1. amorphous Si45N21C18H16 at 2.093 g/cm³: r²SCAN+rVV10 (remark: a learned potential made the glass) Young's modulus 114 GPa, mean bond length 1.882 Å, formation energy -0.256 eV/atom, pressure -3.4 GPa
2. amorphous Al75Ba25 oxynitride with 16% N: r²SCAN+rVV10 (remark: a learned potential made the glass) density 3.836 g/cm³, Young's modulus 92.0 GPa, mean coordination of the cations 4.94, mean bond length 2.192 Å, formation energy -2.88 eV/atom